* amorphous As2Se3, reaction As-Se + HCl → As-Cl + H-Se of one molecule with one As-Se bond, at one 2.4 Å bond picked as typical, with the attacked As bonded to 3 Se, and the leaving Se to 1 Se and 1 As at an angle of 97° to the bond: transition-state theory on r2SCAN+rVV10 (remark: not checked against measurements; a learned potential made the glass; other bonds change too; may be several orders of magnitude too high; the highest of 2 saddles; includes a lasting rearrangement of the glass; no tunnelling or back reaction) log₁₀ of the pseudo-first-order rate constant per bond in s⁻¹, in equilibrium with gas at 1 bar and 25 °C -9.5
* non-crystalline GeSe₂, reaction Se-Se + CH3OH → Se-OCH3 + H-Se of one molecule with one Se-Se bond, at one 2.34 Å bond picked as typical, with the attacked Se bonded to 1 Se and 1 Ge, and the leaving Se to 1 Se and 1 Ge at an angle of 98° to the bond: transition-state theory on r2SCAN+rVV10 (remark: not checked against measurements; a learned potential made the glass; other bonds change too; may be several orders of magnitude too high; counted from a lower form of the glass; no tunnelling or back reaction) log₁₀ of the pseudo-first-order rate constant per bond in s⁻¹, in equilibrium with gas at 1 bar and 25 °C -24.9